DFT results

amorphous InGaZnO4, In atom (bonded to 5 O; 3.94 Å from the defect) at an O vacancy holding two H (charge 0; as one H on metal and a hydroxyl; the missing O was bonded to 3 In; nearest metals In at 2.0 Å, In at 2.1 Å, In at 2.3 Å, Zn at 3.0 Å and Zn at 3.2 Å) by r2SCAN (remark: such values missed their lab check, which had only other elements; a learned potential made the glass; it may ionize in a larger cell; includes a lasting rearrangement of the glass) => ¹¹⁵In quadrupolar coupling constant C_Q 292 MHz, asymmetry η_Q of the quadrupole coupling tensor 0.79